Simulation summary

Task: estimate the r²SCAN result for CaFeO5Sb [C2/c].
Answer: lattice parameter a 6.735 Å, b-axis length 9.203 Å and c-axis length 7.340 Å

Q: What does GGA-PBEsol give for Cl8K3Rb [P1] (remark: doubtful)?
A: The average electron effective mass is 1.22 mₑ.

Task: estimate the GGA-PBEsol result for La2Yb2Se5S [Cm].
Answer: directionally averaged hole effective mass (harmonic mean) 0.465 mₑ, isotropic shear modulus μ (Hill approximation) 30.56 GPa, VRH Young's modulus 80.09 GPa, highest zone-center phonon frequency of the computed cell 249.9 cm^-1, excess enthalpy over a mechanical mixture of Cmcm LaYbS3 and Cmcm LaYbSe3 13.66 meV per atom and Hill-averaged Poisson ratio 0.310

Task: estimate the GGA-PBEsol result for a neutral N interstitial in CaAu6Zn6 [P6/mmm] (39-atom cell).
Answer: electronic DOS in a window of about ±0.4 eV centered on the Fermi energy 0.310 states/eV per atom

Task: estimate the HSE result for K2UO4 [Cmmm].
Answer: calculated width of the largest electronic gap close to E_F 4.034 eV and calculated energy separation between the highest filled and lowest empty states 4.034 eV

Task: estimate the GGA-PBEsol result for a (100)-oriented surface of GeNiV [P21/m] (10.9 Å thick film).
Answer: surface formation energy 1.91 J/m^2

Q: What does TASK give for C2CoSc [P4/nmm]?
A: The electronic DOS in a window of about ±0.4 eV centered on the Fermi energy is 0.180 states/eV per atom.

Task: estimate the HSE result for a (010)-oriented surface of CdTe [Pbca] (9.2 Å thick film).
Answer: surface formation energy 0.15 J/m^2

Q: What does GGA-PBEsol give for a thin film exposing the (11-20) face of BrCuO2 (thickness: approx. 9 Å, indexing: ordered cell)?
A: The calculated energy band gap is 0.00 eV.

Task: estimate the r²SCAN result for a (0001)-oriented surface of In3Mg4 [P63/m] (10.6 Å thick film).
Answer: surface formation energy 0.41 J/m^2

Q: What does GGA-PBEsol give for a (001)-oriented surface of alpha-CsO4Re [I41/amd] (7.3 Å thick film)?
A: The surface formation energy is 0.12 J/m^2.

Q: What does r²SCAN give for a Fe dopant on a Ni site (FeNi) in AgCu2Ni [P4/mmm] (1-in-8 replacement)?
A: The ΔE_sub is 0.26 eV.

Task: estimate the HISS result for O3PbZr [P21/c].
Answer: calculated width of the largest electronic gap close to E_F 4.401 eV and calculated energy separation between the highest filled and lowest empty states 4.401 eV

Q: What does HISS give for a (100)-oriented surface of AuCaGaIn [C2/m] (10.4 Å thick film)?
A: The calculated energy band gap is 0.00 eV.

Task: estimate the optB88-vdW result for a thin film exposing the (001) face of In2PdSc (~11 Å thick, indexed on the ordered crystal's axes, outermost In replaced by Mg).
Answer: electronic DOS in a window of about ±0.2 eV centered on the Fermi energy 0.687 states/eV per atom

Task: estimate the PBEsol+D3(BJ) result for the (001) surface of BeAs2 [P21/c] (11.0 Å film) (remark: doubtful: it includes the strain energy of another functional's geometry).
Answer: surface formation energy 1.35 J/m^2

Q: What does HSEsol give for a sheet of TaSnPtS6 [Cm] (1 layer)?
A: The electronic DOS in a window of about ±0.2 eV centered on the Fermi energy is 0.280 states/eV per atom.

Q: What does EV93 give for ErTlSe2 [R-3m]?
A: The net spin moment is 0.71 μB/atom.

Task: estimate the HSE result for the (100) surface of PtAl3 [Pnma] (6.8 Å film).
Answer: calculated energy band gap 0.00 eV

Task: estimate the GGA-PBEsol result for neutral Ge on the Si site (GeSi) (site 2 of 7) in GeSi13 [C2] (Ge-rich limit, 56-atom supercell).
Answer: defect formation energy 0.04 eV

Q: What does HISS give for Al2Cu4Sr3 [C2/m]?
A: The calculated energy band gap is 0.00 eV.

Task: estimate the PBEsol+DMFT result for a (0001)-oriented surface of Fe3Mn [P63/mmc] (5.8 Å thick film).
Answer: maximum dynamically screened moment of a d shell in the paramagnetic state 3.789 μ_B and max. d-shell μ_inst 3.891 μ_B

Q: What does GGA-PBEsol give for a (010)-oriented surface of AgBi2ClSe3 [P21/m] (10.2 Å thick film)?
A: The valence band maximum below the vacuum level is 5.10 eV.

Q: What does r2SCAN+D3(BJ)-ATM give for a sheet of MgMoO4 [C2/c] (1 layer)?
A: The valence band maximum below the vacuum level is 8.43 eV.